Computed values

Formula	Space group	Method	Remark	Result
rhombohedral As2MgSn	R3m	GGA-PBE	-	ΔE_f -0.3 eV per atom
ZrTiS2Se2	P3m1	r²SCAN+D3(BJ)	-	lattice parameter a 3.613 angstrom; c 11.86 angstrom
W2SeTe3	Pmm2	rev-vdW-DF2	doubtful	direction-averaged hole mass m_h (harmonic mean) 0.546 mₑ
trigonal SSeTeZn3	P3m1	GGA-PBEsol	-	ΔE_f -0.6 eV per atom